First-principles data

| crystal | method | remark | result |
|---|---|---|---|
| Sb(0001)/MgF2(101) (rutile type) stack | r2SCAN+rVV10 | this method failed a lab check: a work of adhesion's change between two substrates | W_sep 0.20 J/m^2; work of adhesion (lesser of the work of separation and twice the metal surface energy) 0.20 J/m^2; Young–Dupré contact angle 110 degrees |
| film of OsP2(101) (Pnnm) on LiI(100) (Fm-3m) | r2SCAN+rVV10 | - | W_sep 0.51 J/m^2; shortest interatomic distance across the interface 2.65 Å; interface dipole potential 1.20 eV |